First-principles data

When the HfTa2B6(11-21) surface (P6/mmm) is calculated with r2SCAN, the specific surface energy is 2.01 J/m2.
We ran r2SCAN on the Au3InBi2(310) surface (Cmcm) and found that its specific surface energy is 0.49 J/m2.
We ran r2SCAN on the (211) surface of cubic perovskite SrNbO3 (Pm-3m) and found that its specific surface energy is 1.48 J/m2.
We ran PBEsol on the B2 ScAl(210) surface (Pm-3m) and found that its specific surface energy is 1.64 J/m2.
When the (331) surface of In8As7P (F-43m) is calculated with r2SCAN, the specific surface energy is 0.74 J/m2.
When the CaCoSi2(110) surface (Cmcm) (spin-paired calculation) is calculated with r2SCAN, the specific surface energy is 1.17 J/m2.
When the Sr3Au8(110) surface (Immm) is calculated with r2SCAN (remark: perhaps lowered by a distortion), the specific surface energy is 0.66 J/m2.
We ran r2SCAN+rVV10 on the Rb2AsCl5(301) surface (I4mm) and found that its specific surface energy is 0.21 J/m2.
We ran r2SCAN on the Hf2CoIn(001) surface (C2/m) (spin-paired calculation) and found that its specific surface energy is 1.45 J/m2.
We ran r2SCAN+U on the (001) surface of CsBa2Cr2F11 (I4/mmm) and found that its specific surface energy is 0.47 J/m2.
When the La2GdO3(10-13) surface (P-3m1) is calculated with r2SCAN, the specific surface energy is 1.01 J/m2.
When the LiNbO3-type zinc metastannate(11-26) surface is calculated with r2SCAN (remark: may be polar), the specific surface energy is 1.64 J/m2.
We ran r2SCAN on the α-diniobium carbide(201) surface (Pnma) and found that its specific surface energy is 2.88 J/m2.
We ran r2SCAN on the Li2PtGa(111) surface (F-43m) and found that its specific surface energy is 0.80 J/m2.
We ran r2SCAN on the MnFe4Ge6(111) surface (C2) and found that its specific surface energy is 1.16 J/m2.
We ran r2SCAN on the SiTeS(001) surface (C2/m) and found that its specific surface energy is 0.04 J/m2.
When the (101) surface of Cu2CdGeTe2S2 (C2) is calculated with r2SCAN, the specific surface energy is 0.40 J/m2.
We ran r2SCAN on the (111) surface of Ga8Sb7P (F-43m) and found that its specific surface energy is 0.71 J/m2.
We ran r2SCAN on the FeCo3Al2(001) surface (P4/mmm) and found that its specific surface energy is 2.65 J/m2.
We ran r2SCAN on the TiCrMn(001) surface (Amm2) and found that its specific surface energy is 2.20 J/m2.
We ran r2SCAN on the SrAl2As2O7(0001) surface (R-3) and found that its specific surface energy is 0.79 J/m2.
We ran r2SCAN+rVV10 on the InAl2Sb3(13-3) surface (Cc) and found that its specific surface energy is 0.69 J/m2.
When the (131) surface of MnFeB3 (Cmcm) is calculated with r2SCAN, the specific surface energy is 1.87 J/m2.
When the (211) surface of Heusler Co2NbAl (Fm-3m) is calculated with r2SCAN+rVV10, the specific surface energy is 3.23 J/m2.
We ran r2SCAN on the Mn3Se2S4(010) surface (P21/c) and found that its specific surface energy is 0.37 J/m2.
We ran r2SCAN on the BeAlH5(201) surface (P21) and found that its specific surface energy is 0.33 J/m2.
We ran r2SCAN+rVV10 on the KSn3As3(001) surface (Pnma) and found that its specific surface energy is 0.34 J/m2.
We ran r2SCAN on the TiNiPt6(211) surface (P4/mmm) and found that its specific surface energy is 2.23 J/m2.
When the Zr21S8(001) surface (I4/m) is calculated with r2SCAN, the specific surface energy is 1.66 J/m2.
We ran r2SCAN on the Fe5Ga3Ge2(021) surface (Cmcm) and found that its specific surface energy is 1.42 J/m2.
When the ZnSc2O4(311) surface (Fd-3m) is calculated with r2SCAN, the specific surface energy is 1.46 J/m2.
When the LiFe6Ge6(20-21) surface (P6/mmm) is calculated with r2SCAN, the specific surface energy is 1.46 J/m2.